compound  space group  case  functional  remark  result
α-alumina  -  C substituting for O  DD-RSH-CAM  an unsure finite-size correction; the carriers may be the host's own; a charge may not be stable; the host's gap may be too wide  (5+/6+) thermodynamic transition level above the valence band edge 1.61 eV; (5+/6+) thermodynamic transition level below the conduction band edge 8.38 eV
an extra Sc atom in amorphous sp²-bonded BN  -  mean over cells' lowest sites  r2SCAN  not checked against measurements; the glass is a bond-switching model; charge or spin leaves the guest in some cells; the guest binds to a flaw of the glass in some cells; inside a band  (2+/3+) thermodynamic transition level above the valence band edge -0.61 eV
wurtzite ZnO  P63mc  interstitial P  r2SCAN with HSE06 band edges  a lower state may be missing; an unsure finite-size correction; the host's gap may be too narrow; the guest may have taken a host atom's site  (+/4+) thermodynamic transition level above the valence band edge 2.06 eV; (+/4+) thermodynamic transition level below the conduction band edge 0.48 eV
tetragonal ordered Ga0.5Al0.5Sb  P-4m2  C substituting for Ga, an ordered alloy  HSE06  spin-orbit coupling matters here, and is left out; this method missed its lab check  (0/+) thermodynamic transition level above the valence band edge 0.64 eV; donor ionization energy (0/+) 0.45 eV; acceptor ionization energy (-/0) 0.93 eV; (-/0) thermodynamic transition level below the conduction band edge 0.16 eV
YAG (YAG)  Ia-3d  K substituting for Al, on the 16a site with 6 O neighbours at a mean 1.92 Å  DD-RSH-CAM  a lower state may be missing; the host's gap may be too wide  (2-/-) thermodynamic transition level above the valence band edge 2.82 eV; (2-/-) thermodynamic transition level below the conduction band edge 5.26 eV
wurtzite aluminum nitride  -  pair made of a N vacancy defect and Si substituting for Al, net spin 1 μB at charge +3 and 0 μB at charge +2, in a metastable form at charge +3  DD-r2SCAN  one charge is never the lowest (negative U); the pair isn't bound at some charges  (2+/3+) thermodynamic transition level above the valence band edge 1.01 eV; (2+/3+) thermodynamic transition level below the conduction band edge 5.63 eV
tetragonal Zn2SnO4 (zinc orthostannate)  P4_122  Se substituting for O, on the 8d site with 3 Zn + 1 Sn neighbours at a mean 2.04 Å  DD-RSH-CAM  the host's gap may be too wide  (2+/4+) thermodynamic transition level above the valence band edge 1.86 eV; (2+/4+) thermodynamic transition level below the conduction band edge 2.92 eV; (0/2+) thermodynamic transition level above the valence band edge 2.35 eV; (0/2+) thermodynamic transition level below the conduction band edge 2.43 eV
interstitial W in a-Si:H with 10 at.% H  -  mean over cells' lowest sites  r2SCAN  not checked against measurements; a learned potential made the glass; charge or spin leaves the guest in some cells; an electronic state is unsure  (+/2+) thermodynamic transition level above the valence band edge 0.01 eV
4H-SiC  P63mc  B on C's site next to Cl on C's site, in its lowest form at each charge  HSE06  not checked against measurements  (+/2+) thermodynamic transition level above the valence band edge 2.12 eV; dε(+2/+1)/dP, referenced to the VBM 6 meV/GPa; pressure coefficient of the (+2/+1) transition level relative to the conduction band, as depth below the CBM -3 meV/GPa
zinc-blende AlAs  F-43m  Mn on Al's site, in its lowest form at each charge  HSE06  not checked against measurements  acceptor ionization energy (-/0) 0.36 eV; dε(0/-1)/dP, referenced to the VBM 10 meV/GPa; pressure coefficient of the (0/-1) transition level relative to the conduction band, as depth below the CBM -31 meV/GPa
zircon-type ZrSiO4  -  Au substituting for Zr  DD-RSH-CAM  spin-orbit coupling matters here, and is left out; less sure for a partly filled d or f shell  (0/2+) thermodynamic transition level above the valence band edge 1.74 eV; (0/2+) thermodynamic transition level below the conduction band edge 6.25 eV; acceptor ionization energy (-/0) 2.40 eV; (-/0) thermodynamic transition level below the conduction band edge 5.60 eV; (2-/-) thermodynamic transition level above the valence band edge 3.10 eV; (2-/-) thermodynamic transition level below the conduction band edge 4.90 eV
interstitial Rh in organosilicate glass (SiCOH) where methyl groups number one-third of the Si atoms  -  mean over cells' lowest sites  HSE06 on r2SCAN geometries  not checked against measurements; the glass is a bond-switching model  (+/2+) thermodynamic transition level above the valence band edge 1.13 eV; (0/+) thermodynamic transition level above the valence band edge 3.38 eV; acceptor ionization energy (-/0) 5.51 eV
ordered Hf0.5Zr0.5O2  Pc  pair made of W substituting for Hf and Sr substituting for Hf, an ordered alloy, in its lowest form at each charge  DD-r2SCAN  its two charges lie on unlike sites or axes; not checked against measurements  (2-/-) thermodynamic transition level above the valence band edge 4.20 eV; dε(-1/-2)/dP, referenced to the VBM 17 meV/GPa; pressure coefficient of the (-1/-2) transition level relative to the conduction band, as depth below the CBM -3 meV/GPa
Mo-site Ni paired with a neighbouring S vacancy in free-standing ML 2H-MoS2  -  -  rev-vdW-DF2  such values missed their lab check  (0/+) thermodynamic transition level above the valence band edge 0.16 eV; donor ionization energy (0/+) 1.57 eV; (+1/0) charge transition level relative to the vacuum level -6.00 eV; acceptor ionization energy (-/0) 1.38 eV; (-/0) thermodynamic transition level below the conduction band edge 0.35 eV; (0/-1) charge transition level relative to the vacuum level -4.78 eV
single Pd adatom on a freestanding 1T-ZrS2 monolayer  -  -  r2SCAN+rVV10  depends on the cell's size; such values missed their lab check  (+/2+) thermodynamic transition level above the valence band edge -0.29 eV; (+/2+) thermodynamic transition level below the conduction band edge 1.82 eV; (+2/+1) charge transition level relative to the vacuum level -7.09 eV
2H-molybdenum ditelluride  P6_3/mmc  La substituting for Mo  HSE06  less sure for a partly filled d or f shell; a charge may not be stable; not checked against measurements  (3-/2-) thermodynamic transition level above the valence band edge 1.07 eV; (3-/2-) thermodynamic transition level below the conduction band edge 0.14 eV